A surface Ru atom (bonded to 9 Ru, and to Cl of the adsorbate; level with the adsorbate-free surface's top heavy atom; one of 2 alike) beside intact adsorbed SiMeCl3 on pristine Ru(0001) (adsorbed at a surface density of 0.99 × 10¹⁴ per cm²) was studied in PBEsol ΔSCF on r2SCAN+rVV10 geometries (remark: its lab check passed, but had no case like this; at best metastable, as a reacted form is lower), where its Ru 3d5/2 binding energy (referenced to the Fermi level, calibrated to one measured line) equals 279.73 eV and its ΔEB(Ru 3d5/2) relative to the substrate line equals -0.26 eV.